Compound & Symmetry & Functional & Result \\
\hline
RhPtNiAl₃ & P4mm, No. 99 & DFT-PBEsol & E_form -0.89 eV per atom \\
GaAlN₂ & P3m1, No. 156 & PET-MAD-S 1.6 (machine-learned potential) & direction-averaged lattice contribution to the thermal conductivity at room temperature 160.8 W/m·K; lattice contribution to the thermal conductivity normal to the c axis at room temperature 182.7 W/m·K; lattice thermal conductivity in the c direction at room temperature 117.1 W/m·K; lattice thermal conductivity (κ_xx + κ_yy + κ_zz)/3 at room temperature with one isotope per element 172.6 W/m·K \\
YInN₂ & P3m1, No. 156 & MACE-MPA-0 (machine-learned potential) & lowest zone-center optical phonon frequency (negative if imaginary) 108.7 cm⁻¹ \\
TaNbC₂ & P-6m2, No. 187 & DFT (LDA) & E_form -0.24 eV per atom \\